First-principles data

DFT-r2SCAN predicts that InO (I4/mmm) has a bulk modulus B<sub>0</sub> of 96 GPa.
DFT-r2SCAN predicts that the In<sub>2</sub>La<sub>5</sub> (51-1) surface (C2/c, monoclinic) has a surface formation energy of 0.8 J m⁻².
DFT-r2SCAN predicts that the IrHf<sub>7</sub>BaO<sub>16</sub> (1-20) surface (P1, triclinic) has a surface formation energy of 1.1 J m⁻².
DFT-r2SCAN gives the ZrPd<sub>24</sub>Sr<sub>7</sub>O<sub>32</sub> (110) surface (Im-3, cubic) a surface formation energy of 1.6 J m⁻².
DFT-r2SCAN predicts that V<sub>Zn</sub>[0] in ZnPtU (Pnma, orthorhombic) has a vacancy-induced change in total magnetic moment of 0.07 μB.
DFT-r2SCAN predicts that Pt<sub>2</sub>LuB (P6<sub>2</sub>22, hexagonal) has a cell volume per atom of 16 Å³/atom.
DFT-r2SCAN predicts that the LuPrO<sub>3</sub> perovskite (100) surface (remark: about 0.3 eV more on a face of like energy; 4f levels left out) has a semilocal electron affinity χ = E<sub>vac</sub> − E<sub>C</sub> of 0.67 eV and a VBM depth below vacuum (semi-local functional) of 5.70 eV.
r2SCAN+U gives CoTeO3 (Pnma) a calculated lowest direct bandgap of 2.84 eV.
DFT-r2SCAN gives In<sub>2</sub>Au<sub>4</sub>Na (I4/mmm, tetragonal) a calculated VBM–CBM gap of 0.0 eV.
RPBE predicts that the Ni<sub>4</sub>TiAs<sub>2</sub> (211) surface (P4<sub>2</sub>/mnm, tetragonal) (remark: on (211), nearest to Ni) has an activation barrier E<sub>a</sub> for dissociating gaseous N<sub>2</sub> on the surface, calculated with the RPBE functional of 1.56 eV, a dissociation barrier of adsorbed N<sub>2</sub> (RPBE) of 2.00 eV and a RPBE energy of the N<sub>2</sub> dissociation transition state relative to the gas-phase molecule and clean surface of 1.56 eV.
PBE0 predicts that Zn8Ge8Te8SO47 (P1) has a cell volume per atom of 11 Å³/atom.
DFT-r2SCAN gives the Cu<sub>5</sub>Pd<sub>5</sub>Sm<sub>2</sub> (100) surface (Cmmm, orthorhombic) a surface formation energy of 1.4 J m⁻².
r2SCAN+U predicts that pyrochlore Ti<sub>2</sub>Y<sub>2</sub>O<sub>7</sub> (Fd-3m, cubic) has a volumetric mass density of 4.97 g/cm^3. Experiment gives it a density of 5030 kg/m³.
DFT-r2SCAN predicts that 6H-TcBaO<sub>3</sub> has a volumetric mass density of 6.93 g/cm^3, an energy above the lowest-energy combination of other phases of -73 meV atom⁻¹ and a cohesive energy of 5.77 eV per atom.
DFT-r2SCAN gives YGeSi (Cmcm, orthorhombic) a bulk modulus B<sub>0</sub> of 83 GPa.
DFT-r2SCAN predicts that LaCo5P3 (Cmcm) has a shear modulus G of 95 GPa and an elastic modulus (E) of 241 GPa.
G0W0 from r2SCAN gives Zr<sub>2</sub>CsI<sub>9</sub> (P2/c, monoclinic) (start: r²SCAN) a smallest direct energy gap from single-shot GW with r²SCAN orbitals and eigenvalues of 3.34 eV and a direct QP gap minus fundamental QP gap (G_0W_0 from r2SCAN) of 0.08 eV.
the study of a defect (r2SCAN, against HSE06's band edges) predicts that Co<sub>Bi</sub> in Aurivillius-phase Ta<sub>2</sub>Bi<sub>2</sub>SrO<sub>9</sub> (Cmc2<sub>1</sub>, orthorhombic) has a defect formation energy at mid-gap under the most favorable growth conditions of 2.09 eV.
r2SCAN+rVV10 predicts that the (010) surface of Hf(CN2)2 (Pbcn) has a semilocal electron affinity χ = E<sub>vac</sub> − E<sub>C</sub> of 3.66 eV and a VBM depth below vacuum (semi-local functional) of 6.99 eV.
DFT-r2SCAN predicts that Rh2Pd3 (R-3m) has a cell volume per atom of 14 Å³/atom.
DFT-r2SCAN gives the La<sub>15</sub>Ba<sub>8</sub>SbO<sub>32</sub> (21-31) surface (R-3m, rhombohedral) (remark: perhaps lowered by a distortion) a surface formation energy of 0.9 J m⁻².
r2SCAN+rVV10 predicts that pyrochlore Mn<sub>2</sub>Y<sub>2</sub>O<sub>7</sub> has a volumetric mass density of 5.51 g/cm^3, an energy above the lowest-energy combination of other phases of -84 meV atom⁻¹ and a cohesive energy of 6.25 eV per atom.
r2SCAN+rVV10 predicts that Bi<sub>4</sub>Ca<sub>3</sub> (Cmcm, orthorhombic) has a bulk modulus B<sub>0</sub> of 40 GPa.
DFT-HSE06 predicts that BaHI (P4/nmm) has a net spin moment of 0.0 μB/atom.
DFT-HSE06 gives GaCdSbS (Pca2<sub>1</sub>, orthorhombic) a calculated lowest direct bandgap of 1.41 eV.
DFT-r2SCAN predicts that Cd<sub>3</sub>Se<sub>2</sub>S (Cc, monoclinic) has a net spin moment of 0.0 μB/atom.
DFT-r2SCAN gives MgBi<sub>2</sub>O<sub>6</sub> (P4<sub>2</sub>/mnm, tetragonal) a net spin moment of 0.0 μB/atom.
derived from HSE06, and from the study of doping limits (r2SCAN+rVV10, against HSE06's band edges) gives CdHg<sub>2</sub>S<sub>3</sub> (Cc, monoclinic) a width of the Fermi-level window between the doping limits of 1.50 eV.
r2SCAN+rVV10 gives Sb<sub>2</sub>O<sub>2</sub>Se (I4/mmm, tetragonal) a heat of formation of -0.9 eV per atom.
DFT-r2SCAN gives the (10-10) surface of Sc2AlH2 (P-3m1) a surface formation energy of 1.3 J m⁻².
the study of a defect (r2SCAN, against HSE06's band edges) predicts that Tl on Si's site in Zn2Si2SbAs3 (C2) has a defect formation energy at mid-gap under the most favorable growth conditions of 0.88 eV.
r2SCAN+rVV10 gives ReUB<sub>4</sub> (Pbam, orthorhombic) a heat of formation of -0.6 eV per atom.